DFT results

- In3Al3N4Sb2 (P3m1): DFT (LDA) DOS near EF (about ±0.4 eV) 0.203 states/eV per atom